Simulation summary

| crystal | symmetry | functional | lowest optical phonon frequency at Γ (imaginary shown as negative) [cm⁻¹] |
|---|---|---|---|
| C₇H₅Bi | Pc | rVV10 | 17.76 |
| Sc₂SiO₅ | Pnma | rigid-ion Morse (force field) | 104.9 |